Formula; Symmetry; Theory; Anisotropic Eliashberg T_c (r2SCAN) [K]; experimental value
tetragonal tantalum; P42/mnm; anisotropic Eliashberg theory in r2SCAN; 3.2; Ta (bcc, Im-3m): superconducting temperature 4.48 K
N3SiTi4; P63/mmc; anisotropic Eliashberg theory in r2SCAN; 7.1; -
praseodymium tetraboride; P4/mbm; anisotropic Eliashberg theory in r2SCAN; 0.0; -
Li3MgSi4; C2; anisotropic Eliashberg theory in r2SCAN; 4.0; -
TiNb2C3; I4/mmm; anisotropic Eliashberg theory in r2SCAN; 8.5; -
LaCu2P2; I4/mmm; anisotropic Eliashberg theory in r2SCAN; 1.0; -
AlIrNb6; Pm-3; anisotropic Eliashberg theory in r2SCAN; 4.3; -
Ti7MoN8; R3m; anisotropic Eliashberg theory in r2SCAN; 12.5; -
Nb2ReRu; Fm-3m; anisotropic Eliashberg theory in r2SCAN; 13.3; -
OZr2; P-3m1; anisotropic Eliashberg theory in r2SCAN; 0.2; -